r2SCAN run on Mg9AlPd4Cu2 in P1, far pair finished: shortest Al···Al pair distance d_min = 4.834 Å